When N on O's site near the interface of amorphous Al2O3 on β-Ga2O3(-201) (3.3 Å into the β-Ga2O3 from interface 1) is calculated with HSE (remark: one site in one model; a metastable level; this method missed its lab check), the (+3/+2) charge-state transition level above the valence-band edge of β-Ga₂O₃ is 0.83 eV, the (+2/+1) charge-state transition level above the valence-band edge of β-Ga₂O₃ is 2.22 eV and the (+1/0) charge-state transition level above the valence-band edge of β-Ga₂O₃ is 1.23 eV. We ran TASK on a vacant oxygen site near the boundary between amorphous SiO₂ and the (-201) face of β-phase Ga₂O₃ (1.0 Å into the β-Ga2O3 from interface 1, at a site bonded to 3 Ga) (remark: one site in one model; a metastable level in HSE06; the same calculation in HSE06 missed its lab check) and found that its (+2/+1) charge-state transition level above the valence-band edge of β-Ga₂O₃ is 1.73 eV and its (+1/0) charge-state transition level above the valence-band edge of β-Ga₂O₃ is 1.53 eV.